| Compound | Symmetry | Case | Theory | Remark | Result |
|---|---|---|---|---|---|
| NiAu2In | I4/mmm | - | SevenNet-l3i5 (machine-learned potential) | - | mean atomic volume 17.3 Å³ per atom |
| TbAu2Si2 | I4/mmm | - | HSE06 hybrid DFT | - | calculated energy gap 0.00 eV |
| Mn4Al4Si3Ge | I4mm | - | r2SCAN meta-GGA | - | magnetic moment per atom 0.62 μB per atom |
| ordered As<sub>2</sub>S<sub>1.5</sub>Te<sub>1.5</sub> | - | Se-for-Te substitution (6-fold site) in a sheet, 1 in every 6 substituted | HSE06@PBE | - | calculated largest energy gap near the Fermi level 1.426 eV; calculated ε(lowest unoccupied) − ε(highest occupied) 1.426 eV |
| SrCu3Si2 | P63/mmc | (10-10) surface, 3.5 Å film | optPBE-vdW | doubtful: it includes the strain energy of another functional's geometry | specific surface energy 1.04 J/m² |
| MgFeRhPt | F-43m, cubic | Ni-for-Rh substitution, 1 in every 8 substituted | DFT (PBEsol) | - | density of states N(E) averaged over approximately E<sub>F</sub> ± 0.4 eV 0.874 states/eV per atom; DOS spin polarization near E<sub>F</sub> -72.25 %; cell spin magnetic moment 32.12 μB; largest single-site spin moment (m<sub>max</sub>) 3.230 μB |
| Ca2Pd6Ga | C2/m | (001) surface, 11.7 Å film | HSE06 hybrid DFT | doubtful: it includes the strain energy of another functional's geometry | specific surface energy 0.86 J/m² |
| YSnSe<sub>2</sub>O | Cmme, orthorhombic | Gd-for-Y substitution, 1 in every 6 substituted | HSE06+D3(BJ) | - | density of states N(E) averaged over approximately E<sub>F</sub> ± 0.4 eV 0.131 states/eV per atom; DOS spin polarization near E<sub>F</sub> 0.01 %; cell spin magnetic moment 7 μB; largest single-site spin moment (m<sub>max</sub>) 6.942 μB |
| CsAuTe (001) | Pmma, orthorhombic | 7.3 Å slab | HSE03+SOC | doubtful: it includes the strain energy of another functional's geometry | specific surface energy 0.07 J/m² |
| MnSe<sub>2</sub>O<sub>5</sub> (001) | C2/c, monoclinic | 12.7 Å slab | DFT (PBEsol) | - | calculated energy gap 1.09 eV |
| MgTiAuAg (110) | F-43m, cubic | 6.8 Å slab | DFT (PBEsol) | - | density of states N(E) averaged over approximately E<sub>F</sub> ± 0.2 eV 1.055 states/eV per atom |
| CoAs<sub>2</sub>O<sub>6</sub> (11-20) | P-31m, trigonal | 7.2 Å slab | r2SCAN meta-GGA | not the ground state | magnetic moment per atom 0.33 μB per atom |
| CaNi<sub>4</sub>O<sub>8</sub> | R-3m, rhombohedral | Fe-for-Ni substitution (site 1 of 2), 1 in every 8 substituted | r2SCAN meta-GGA | - | cell spin magnetic moment 7.974 μB; largest single-site spin moment (m<sub>max</sub>) 4.056 μB |
| CaSn<sub>2</sub> | - | (10-10) slab, film thickness ~12 Å | TASK | doubtful | work function Φ 4.26 eV |
| ordered Cd<sub>0.5</sub>Zn<sub>0.5</sub>S | P3m1, trigonal | neutral Zn vacancy (site 1 of 3), 36-atom host supercell | DFT-LDA | doubtful: the moment doesn't fit the electron count, so bands are partly filled on this k-mesh | cell spin magnetic moment 0.826 μB; largest single-site spin moment (m<sub>max</sub>) 0.085 μB |
| IrPd3Zn4 | P4/mmm | - | DFT (PBEsol) | - | calculated energy gap 0.00 eV |
| ordered Ba<sub>0.25</sub>Sr<sub>0.75</sub>O<sub>2</sub> | Pmm2, orthorhombic | - | r2SCAN meta-GGA | - | R(589 nm) 7.195 %; index of refraction at 589 nm 1.733; Im(ñ) at 589 nm 0.000; index of refraction at 193 nm 1.972; Im(ñ) at 193 nm 0.149 |
| CaZrCu2 | P4/mmm | neutral Ca-on-Zr antisite, 32-atom cell | r2SCAN meta-GGA | - | density of states N(E) averaged over approximately E<sub>F</sub> ± 0.4 eV 0.700 states/eV per atom |
| V<sub>6</sub>IrAu | Pm-3, cubic | neutral Au vacancy, relative to the pure elements, supercell of 32 atoms | r²SCAN+rVV10+SOC | - | formation enthalpy 3.97 eV |
| Sc<sub>4</sub>Co<sub>2</sub>Cu (0001) | R-3m, rhombohedral | 14.1 Å slab | DFT (PBEsol) | - | density of states N(E) averaged over approximately E<sub>F</sub> ± 0.2 eV 0.778 states/eV per atom |
| AgTl<sub>2</sub>AsSe<sub>4</sub> | P1, triclinic | neutral As on the Se site (site 3 of 4), 32-atom host supercell | DFT (PBEsol) | - | mean radial shift ⟨Δr⟩ of the defect's first neighbours (negative if inward) -0.044 Å; maximum host-atom displacement 0.943 Å |
| Mn<sub>5</sub>Ni | P-62m, hexagonal | - | MACE-MPA-0 (machine-learned potential) | - | min. optical phonon freq. at Γ (imag. as negative) 117.8 1/cm |
| ordered Sn<sub>0.5</sub>Ge<sub>0.5</sub> | P-1, triclinic | neutral Sn vacancy (site 2 of 3), 24-atom host supercell | revTPSS | - | density of states N(E) averaged over approximately E<sub>F</sub> ± 0.4 eV 0.140 states/eV per atom |
| Zr<sub>8</sub>Cu | I4/mmm, tetragonal | - | DFT (PBEsol) | - | density of states N(E) averaged over approximately E<sub>F</sub> ± 0.2 eV 1.307 states/eV per atom |